- ZrCoAs (F4̄3m): DFT-r2SCAN harmonic average of the effective mass of holes over crystal directions 1.180 m_e
- SrAg2Se2 (P-3m1): DFT-PBEsol harmonic average of the effective mass of holes over crystal directions 0.163 m_e, G_VRH 17.12 GPa, Hill-averaged Young's modulus 46.68 GPa, c11 91.93 GPa, c12 42.82 GPa
- GaAlB2N4 (Pm): LAK harmonic average of the effective mass of holes over crystal directions 0.763 m_e
- K₂HfCl₂I₄ (C2/m): DFT-r2SCAN harmonic average of the effective mass of holes over crystal directions 0.996 m_e
- LuGaSe₂ (Pm): mBEEF harmonic average of the effective mass of holes over crystal directions 0.087 m_e
- NaRhSe₂ (P3̄m1): EV93 harmonic average of the effective mass of holes over crystal directions 1.516 m_e
- Cu₂HgIn₂S₅ (Cm): DFT-HSE06 harmonic average of the effective mass of holes over crystal directions 0.406 m_e
- Na₃PSe₄ (Pmn2₁): DFT-r2SCAN (remark: doubtful) harmonic average of the effective mass of holes over crystal directions 2.258 m_e
- In2Al3As2Sb3 (Imm2): AK13 harmonic average of the effective mass of holes over crystal directions 0.241 m_e
- Cs₃Rb₃Cl₂Br₄ (C2): DFT (LDA) (remark: doubtful) harmonic average of the effective mass of holes over crystal directions 1.760 m_e
- GeAs₄STe₆ (P3̄m1): rVV10 harmonic average of the effective mass of holes over crystal directions 0.164 m_e, G_VRH 25.37 GPa, Hill-averaged Young's modulus 62.90 GPa, c11 92.12 GPa, c12 22.01 GPa
- half-Heusler ZrPtPb: MS2 harmonic average of the effective mass of holes over crystal directions 0.347 m_e